First-principles data

formula & space group & functional & shear elastic modulus [GPa] & Young modulus [GPa] \\
\hline
Al2WO6 & #136 & r2SCAN+U & 146 & 364 \\
Tc3N & #187 & DFT (r2SCAN) & 192 & 488 \\
OsSi7 & R-3 & DFT (r2SCAN) & 100 & 243 \\
SnSb2Te4 & R-3m & r2SCAN+rVV10 & 23 & 55 \\
NaSrTiReO6 & #99 & DFT (r2SCAN) & 91 & 232 \\
NaCaBiN2 & #47 & DFT (r2SCAN) & 17 & 42 \\
Ta3WRe2C & #227 & DFT (r2SCAN) & 129 & 340 \\
Sr2AuTe & #63 & r2SCAN+rVV10 & 18 & 46 \\
CuAsS2 & Pnma & r2SCAN+rVV10 & 31 & 75 \\
PbHfO4 & #65 & DFT (r2SCAN) & 79 & 206 \\
Ho2O2(SO4) & #15 & DFT (r2SCAN) & 55 & 147 \\
Ni2(SO4)3 & #148 & r2SCAN+U & 37 & 85 \\
Cu6BeSe2 & P-4m2 & DFT-PBEsol & 45 & 118 \\
Hg2PoTe & P2/m & r2SCAN+rVV10 & 9 & 25 \\
BaPd3Ge2 & #191 & DFT-PBEsol & 31 & 84 \\
Y3InN2 & P63/mmc & DFT (r2SCAN) & 70 & 173 \\
Be2SnGeP4 & #121 & DFT (r2SCAN) & 61 & 148 \\
BiFe2SbO6 & #146 & r2SCAN+U & 31 & 82 \\
Hg2Mo2O7 & #2 & DFT-PBEsol & 11 & 28 \\
Pt2S5 & #47 & r2SCAN+rVV10 & 19 & 52 \\
RaHfO3 & Pm-3m & DFT (r2SCAN) & 108 & 267 \\
ScTi2N3 & #164 & DFT (r2SCAN) & 190 & 461 \\
V11ReSi4 & #111 & DFT (r2SCAN) & 102 & 265 \\
ThInSnSb & #11 & DFT (r2SCAN) & 35 & 90 \\
LaNdRhIrO6 & #8 & DFT (r2SCAN) & 82 & 216 \\
Cs2CuSbCl6 & #225 & r2SCAN+U+rVV10 & 13 & 35 \\
Mg2Mo3O8 & #160 & DFT (r2SCAN) & 72 & 185 \\
WFeGe & #216 & r2SCAN+rVV10 & 121 & 311 \\
Cs2Te2 & Pbam & r2SCAN+rVV10 & 10 & 25 \\
Hg2TiO4 & #70 & r2SCAN+U & 14 & 38 \\
Ta2ZnAl5 & #123 & DFT (r2SCAN) & 109 & 262 \\
Y2InZrN2 & #194 & DFT-PBEsol & 79 & 195 \\